{"compound": "monoclinic PbSnPd6In4", "space_group": "C2/m", "system": "+1% biaxial strain parallel to (100)", "method": "r²SCAN", "electronic DOS in a window of about ±0.4 eV centered on the Fermi energy [states/eV per atom]": 0.300, "energy relative to the unstrained structure [meV per atom]": 1.653, "average in-plane stress (σ_xx + σ_yy)/2 (tensile > 0) [GPa]": 1.409}
{"compound": "triclinic C8H6N2O2Te4", "space_group": "P-1", "system": "pressurized to 1.5 GPa", "method": "r2SCAN+D3(BJ)", "electronic DOS in a window of about ±0.4 eV centered on the Fermi energy [states/eV per atom]": 0.069}
{"compound": "monoclinic Ni10Pd4CoFe", "space_group": "C2/m", "system": "+0.5% [010] uniaxial strain", "method": "GGA-PBEsol", "electronic DOS in a window of about ±0.4 eV centered on the Fermi energy [states/eV per atom]": 1.283, "spin polarization near E_F [%]": -52.17, "maximum local spin moment [μ_B]": 2.731, "energy relative to the unstrained structure [meV per atom]": 0.200, "σ (uniaxial, tension positive) [GPa]": 1.069}
{"compound": "trigonal ordered TaMoS3.5Te0.5", "space_group": "P3m1", "method": "vdW-DF-C09", "electronic DOS in a window of about ±0.4 eV centered on the Fermi energy [states/eV per atom]": 0.362}
{"compound": "orthorhombic Ru6ZrSi5", "space_group": "Cmmm", "method": "mBEEF", "electronic DOS in a window of about ±0.4 eV centered on the Fermi energy [states/eV per atom]": 0.207}
{"compound": "orthorhombic Co6Mn5Ge", "space_group": "Immm", "system": "+1% [001] uniaxial strain", "method": "r²SCAN", "electronic DOS in a window of about ±0.4 eV centered on the Fermi energy [states/eV per atom]": 0.654, "spin polarization near E_F [%]": 58.88, "maximum local spin moment [μ_B]": 3.153, "energy relative to the unstrained structure [meV per atom]": 1.163, "σ (uniaxial, tension positive) [GPa]": 3.184}
{"compound": "orthorhombic Au2Cr", "space_group": "Pnma", "system": "pressurized to 3 GPa", "method": "HSE", "electronic DOS in a window of about ±0.4 eV centered on the Fermi energy [states/eV per atom]": 0.341, "maximum local spin moment [μ_B]": 4.073}
{"compound": "WSi7C8", "space_group": "P3m1", "method": "HSE", "electronic DOS in a window of about ±0.4 eV centered on the Fermi energy [states/eV per atom]": 0.090}
{"compound": "PtPdV6Si4", "space_group": "Pm", "system": "-2% uniaxial strain along [010]", "method": "HSE", "electronic DOS in a window of about ±0.4 eV centered on the Fermi energy [states/eV per atom]": 0.425, "energy relative to the unstrained structure [meV per atom]": 2.465, "σ (uniaxial, tension positive) [GPa]": -2.622}
{"compound": "tetragonal NiCs2H5", "space_group": "P4/mmm", "method": "rMS-RPBEl", "electronic DOS in a window of about ±0.4 eV centered on the Fermi energy [states/eV per atom]": 0.074}
{"compound": "Mn2C", "space_group": "Pnnm", "system": "spins parallel", "method": "LDA", "electronic DOS in a window of about ±0.4 eV centered on the Fermi energy [states/eV per atom]": 1.279, "maximum local spin moment [μ_B]": 0.000}
{"compound": "orthorhombic NiFeNb", "space_group": "Pma2", "method": "HISS", "electronic DOS in a window of about ±0.4 eV centered on the Fermi energy [states/eV per atom]": 0.567, "spin polarization near E_F [%]": 11.73, "maximum local spin moment [μ_B]": 3.321}
{"compound": "tetragonal PdUSb2", "space_group": "P4/nmm", "system": "+3% biaxial strain parallel to (001)", "method": "HSE", "remark": "doubtful: the cells may be in different spin or electronic states, so their differences needn't come from the stated change", "electronic DOS in a window of about ±0.4 eV centered on the Fermi energy [states/eV per atom]": 0.458, "maximum local spin moment [μ_B]": 2.423}
{"compound": "TaMo3S8", "space_group": "Imm2", "method": "mTASK", "electronic DOS in a window of about ±0.4 eV centered on the Fermi energy [states/eV per atom]": 0.221}
{"compound": "SiTe2", "space_group": "Pa-3", "method": "r²SCAN", "electronic DOS in a window of about ±0.4 eV centered on the Fermi energy [states/eV per atom]": 0.553}
{"compound": "hexagonal MoNbSeTe3", "space_group": "P-6m2", "system": "-2.25% [1-100] uniaxial strain", "method": "HSEsol", "electronic DOS in a window of about ±0.4 eV centered on the Fermi energy [states/eV per atom]": 0.443}
{"compound": "monoclinic Cu5Cr", "space_group": "C2/m", "method": "r²SCAN", "electronic DOS in a window of about ±0.4 eV centered on the Fermi energy [states/eV per atom]": 0.382, "maximum local spin moment [μ_B]": 3.613}
{"compound": "NbVS4", "space_group": "C2/m", "method": "vdW-DF2", "electronic DOS in a window of about ±0.4 eV centered on the Fermi energy [states/eV per atom]": 0.481, "spin polarization near E_F [%]": -29.67, "maximum local spin moment [μ_B]": 1.033}
{"compound": "YLu5Ru4Ni2", "space_group": "I4/mmm", "system": "at 1.5 GPa", "method": "r²SCAN", "electronic DOS in a window of about ±0.4 eV centered on the Fermi energy [states/eV per atom]": 0.481}
{"compound": "tetragonal Ni4S", "space_group": "I-42m", "system": "with the lattice vectors of Pd4S", "method": "AM05", "electronic DOS in a window of about ±0.4 eV centered on the Fermi energy [states/eV per atom]": 1.556, "spin polarization near E_F [%]": -47.25, "maximum local spin moment [μ_B]": 0.414}
{"compound": "trigonal TaSiC2", "space_group": "P3m1", "system": "+0.8% biaxial strain parallel to (0001)", "method": "GGA-PBEsol", "electronic DOS in a window of about ±0.4 eV centered on the Fermi energy [states/eV per atom]": 0.327, "energy relative to the unstrained structure [meV per atom]": 1.890, "average in-plane stress (σ_xx + σ_yy)/2 (tensile > 0) [GPa]": 3.193}
{"compound": "Mg2Si", "space_group": "Pnma", "system": "+1.6% uniaxial strain along [001]", "method": "HSEsol", "electronic DOS in a window of about ±0.4 eV centered on the Fermi energy [states/eV per atom]": 0.144}
{"compound": "Hf3CrSe8", "space_group": "P-3m1", "method": "TM", "electronic DOS in a window of about ±0.4 eV centered on the Fermi energy [states/eV per atom]": 0.343, "spin polarization near E_F [%]": 40.01, "maximum local spin moment [μ_B]": 2.801}
{"compound": "Ba2FeCu3Ga10", "space_group": "Cm", "system": "at 10 GPa", "method": "HSE", "electronic DOS in a window of about ±0.4 eV centered on the Fermi energy [states/eV per atom]": 0.242}
{"compound": "Pt3AuPd2Cu6", "space_group": "I4mm", "method": "SG4", "remark": "doubtful: the average over energy may be far from the value at the Fermi level itself, and can even change the other way", "electronic DOS in a window of about ±0.4 eV centered on the Fermi energy [states/eV per atom]": 0.835}
{"compound": "tetragonal PdRu3Hf8", "space_group": "P4/mmm", "method": "LDA", "electronic DOS in a window of about ±0.4 eV centered on the Fermi energy [states/eV per atom]": 0.944}
{"compound": "cubic Cd4AgCu3Hf4Mg4", "space_group": "P-43m", "method": "rMS-RPBEl", "remark": "doubtful", "electronic DOS in a window of about ±0.4 eV centered on the Fermi energy [states/eV per atom]": 0.382}
{"compound": "monoclinic Mo3Nb2Se10", "space_group": "Cm", "system": "-3.6% biaxial strain parallel to (001)", "method": "rVV10", "electronic DOS in a window of about ±0.4 eV centered on the Fermi energy [states/eV per atom]": 0.341, "energy relative to the unstrained structure [meV per atom]": 22.67, "average in-plane stress (σ_xx + σ_yy)/2 (tensile > 0) [GPa]": -5.105}
{"compound": "Ni5Sn", "space_group": "C2/m", "system": "spins ferromagnetic", "method": "r²SCAN", "electronic DOS in a window of about ±0.4 eV centered on the Fermi energy [states/eV per atom]": 1.063, "spin polarization near E_F [%]": -49.82, "maximum local spin moment [μ_B]": 0.446}
{"compound": "VWS3Se", "space_group": "P3m1", "system": "at 2 GPa", "method": "HSE06+D3(BJ)", "electronic DOS in a window of about ±0.4 eV centered on the Fermi energy [states/eV per atom]": 0.070, "spin polarization near E_F [%]": 20.41, "maximum local spin moment [μ_B]": 1.112}
{"compound": "Ni8AuCoSn2", "space_group": "P3m1", "method": "r²SCAN", "electronic DOS in a window of about ±0.4 eV centered on the Fermi energy [states/eV per atom]": 0.875, "spin polarization near E_F [%]": -25.62, "maximum local spin moment [μ_B]": 1.954}
{"compound": "Sn4Si7C", "space_group": "Pm", "method": "GGA-PBEsol", "electronic DOS in a window of about ±0.4 eV centered on the Fermi energy [states/eV per atom]": 0.162}